Relaxed structures from a DFT study of perovskite SrHfO3 with 2 Er for Hf and 1 O vacancy in 8 formula units; lowest arrangement found, stress-free

They can include metastable forms, forms that only their symmetry keeps from distorting, and reference structures, such as a clean host or a free molecule. Many lattices were held, and may come from another functional. Learned potentials proposed many of the starting structures, and made any amorphous part.

A crystal, started in the perovskite structure (2 Er, 6 Hf, 23 O and 8 Sr atoms), loosely relaxed in PBEsol with the lattice free:
39
Lattice="8.1676 -0.0221 0.0005 -0.0223 8.2256 -0.0105 0.0005 -0.0105 8.2118" pbc="T T T"
O 1.904 1.634 0.048
O 6.566 2.3 0.03
Sr 8.069 4.304 0.003
O 5.915 5.873 0.005
O 2.318 6.422 0.025
Sr 3.972 0.027 0.106
Sr 8.07 0.094 0.062
Sr 3.89 4.384 0.088
O 4.109 2.383 1.592
O 5.905 0.029 1.777
O 1.767 4.152 1.75
O -0.008 6.503 1.774
Hf 6.122 2.091 2.035
Hf 6.134 6.205 2.045
Hf 2.085 2.091 2.061
Hf 2.014 6.196 2.07
O 4.074 5.933 2.248
O 6.408 4.16 2.343
O 2.314 0.014 2.398
O 0.026 1.85 2.41
O 5.568 1.93 4.033
O 2.472 2.486 4.05
Sr 4.289 4.141 3.999
Sr 0.138 8.081 4.009
Sr 0.1 3.991 4.059
O 1.685 5.945 4.105
O 6.282 6.547 4.089
Sr 4.18 8.113 4.089
O 0.023 1.677 5.626
O 6.399 4.182 5.825
O 4.071 5.779 5.907
O 2.501 8.17 5.879
Er 1.963 2.026 6.118
Er 6.254 2.032 6.1
Hf 2.044 6.185 6.155
Hf 6.094 6.204 6.156
O -0.015 6.544 6.428
O 5.625 -0.022 6.454
O 1.834 4.159 6.568

A crystal, started in the perovskite structure (2 Er, 6 Hf, 23 O and 8 Sr atoms), loosely relaxed in PBEsol with the lattice free:
39
Lattice="8.1741 0.0193 -0.0127 0.0194 8.2338 -0.0102 -0.0126 -0.0102 8.2348" pbc="T T T"
O 5.805 2.347 0.039
Sr 0.067 4.143 0.101
O 2.593 8.084 1.702
O 7.975 1.37 1.767
O 4.059 5.495 1.9
Er 1.984 1.951 2.028
Hf 2.081 6.128 2.038
Hf 6.188 2.236 2.091
Er 6.139 6.06 2.074
O 0.067 6.619 2.181
O 1.611 4.106 2.323
O 6.709 4.083 2.314
O 4.213 2.036 2.464
Sr 3.935 4.07 4.04
Sr 3.908 0.126 4.134
O 6.46 1.879 4.135
O 2.292 6.437 4.098
O 5.875 6.805 4.094
Sr 8.153 8.178 4.128
O 1.708 1.777 4.19
Sr 0.094 4.011 4.279
O 8.157 6.061 5.831
O 4.063 1.862 5.94
O 2.278 4.153 5.864
O 5.805 4.215 5.857
Hf 2.034 6.197 6.128
Hf 6.092 6.271 6.096
Hf 1.97 2.093 6.189
Hf 6.129 2.123 6.172
O 8.141 2.532 6.432
O 4.06 6.481 6.438
O 1.812 0.028 6.461
O 6.363 0.108 6.467
Sr 3.978 0.24 7.987
Sr 4.019 4.231 7.993
O 2.34 2.374 8.17
O 1.787 5.863 8.178
O 6.383 6.104 8.157
Sr 0.055 7.939 8.212

A crystal, started in the perovskite structure (Er2Hf6Sr8O23), relaxed in PBEsol with the lattice free:
{"group": "Pm", "cell": {"a": 8.217, "b": 8.16, "c": 8.232, "beta": 90.59}, "sites": [["Er", "2c", 0.2442, 0.2353, 0.2443], ["Hf", "2c", 0.2518, 0.2523, 0.7523], ["Hf", "2c", 0.7508, 0.252, 0.2528], ["Hf", "2c", 0.7517, 0.2489, 0.7528], ["O", "1a", 0.2096, 0, 0.1717], ["O", "1a", 0.2962, 0, 0.7823], ["O", "1a", 0.7259, 0, 0.7123], ["O", "1a", 0.8053, 0, 0.2762], ["O", "1b", 0.2076, 0.5, 0.7098], ["O", "1b", 0.6878, 0.5, 0.2322], ["O", "1b", 0.7783, 0.5, 0.7867], ["O", "2c", 0.0006, 0.2137, 0.785], ["O", "2c", 0.2165, 0.214, 0.5063], ["O", "2c", 0.2834, 0.3126, 0.995], ["O", "2c", 0.5031, 0.2867, 0.7213], ["O", "2c", 0.5054, 0.2096, 0.288], ["O", "2c", 0.7206, 0.214, 0.002], ["O", "2c", 0.7797, 0.2861, 0.5048], ["O", "2c", 0.9929, 0.3159, 0.2267], ["Sr", "1a", 0.4849, 0, 0.5162], ["Sr", "1a", 0.4948, 0, 0.0173], ["Sr", "1a", 0.968, 0, 0.0017], ["Sr", "1a", 0.9905, 0, 0.5264], ["Sr", "1b", 0.0196, 0.5, 0.984], ["Sr", "1b", 0.5186, 0.5, 0.9751], ["Sr", "1b", 0.5359, 0.5, 0.5044], ["Sr", "1b", 0.9971, 0.5, 0.4925]]}

A crystal, started in the perovskite structure (Er2Hf6Sr8O23), relaxed in r2SCAN+rVV10 with the lattice free:
{"group": "Pm", "cell": {"a": 8.227, "b": 8.164, "c": 8.244, "beta": 90.46}, "sites": [["Er", "2c", 0.2444, 0.2363, 0.2446], ["Hf", "2c", 0.2517, 0.2524, 0.7525], ["Hf", "2c", 0.751, 0.2522, 0.2526], ["Hf", "2c", 0.7516, 0.2488, 0.7524], ["O", "1a", 0.2097, 0, 0.1758], ["O", "1a", 0.293, 0, 0.7827], ["O", "1a", 0.7263, 0, 0.7153], ["O", "1a", 0.8031, 0, 0.2744], ["O", "1b", 0.2105, 0.5, 0.7104], ["O", "1b", 0.69, 0.5, 0.2331], ["O", "1b", 0.7775, 0.5, 0.7832], ["O", "2c", 0.0005, 0.2158, 0.7842], ["O", "2c", 0.2174, 0.2165, 0.5065], ["O", "2c", 0.2829, 0.3114, 0.9948], ["O", "2c", 0.5031, 0.2844, 0.7218], ["O", "2c", 0.5055, 0.2121, 0.2876], ["O", "2c", 0.7212, 0.2167, 0.0017], ["O", "2c", 0.7795, 0.2828, 0.5045], ["O", "2c", 0.9928, 0.3147, 0.2271], ["Sr", "1a", 0.4867, 0, 0.5154], ["Sr", "1a", 0.4952, 0, 0.0158], ["Sr", "1a", 0.9704, 0, 0.0011], ["Sr", "1a", 0.9907, 0, 0.5239], ["Sr", "1b", 0.0171, 0.5, 0.984], ["Sr", "1b", 0.519, 0.5, 0.9762], ["Sr", "1b", 0.5321, 0.5, 0.5043], ["Sr", "1b", 0.9968, 0.5, 0.4948]]}

A crystal, started in the perovskite structure (Er2Hf6Sr8O23), relaxed in LDA with the lattice free:
{"group": "Pm", "cell": {"a": 8.145, "b": 8.083, "c": 8.162, "beta": 90.64}, "sites": [["Er", "2c", 0.2443, 0.2358, 0.2444], ["Hf", "2c", 0.2519, 0.2523, 0.7526], ["Hf", "2c", 0.7509, 0.2519, 0.2527], ["Hf", "2c", 0.7517, 0.249, 0.7526], ["O", "1a", 0.2101, 0, 0.1703], ["O", "1a", 0.2985, 0, 0.7823], ["O", "1a", 0.7252, 0, 0.7098], ["O", "1a", 0.8068, 0, 0.2769], ["O", "1b", 0.2053, 0.5, 0.7105], ["O", "1b", 0.6864, 0.5, 0.2312], ["O", "1b", 0.7795, 0.5, 0.7886], ["O", "2c", 0.0007, 0.212, 0.7867], ["O", "2c", 0.2144, 0.2137, 0.5063], ["O", "2c", 0.2851, 0.3134, 0.9953], ["O", "2c", 0.503, 0.2882, 0.7196], ["O", "2c", 0.5053, 0.209, 0.2904], ["O", "2c", 0.7188, 0.2125, 0.002], ["O", "2c", 0.7813, 0.2878, 0.5046], ["O", "2c", 0.993, 0.3171, 0.2253], ["Sr", "1a", 0.4834, 0, 0.5173], ["Sr", "1a", 0.4937, 0, 0.0189], ["Sr", "1a", 0.9667, 0, 0.0029], ["Sr", "1a", 0.9896, 0, 0.5276], ["Sr", "1b", 0.021, 0.5, 0.9829], ["Sr", "1b", 0.5198, 0.5, 0.974], ["Sr", "1b", 0.5361, 0.5, 0.5024], ["Sr", "1b", 0.9987, 0.5, 0.4908]]}
